HfPt2Se3Te3 [Cm, #8] by rVV10 => average DOS within approximately ±0.2 eV of the Fermi level 0.276 states/eV per atom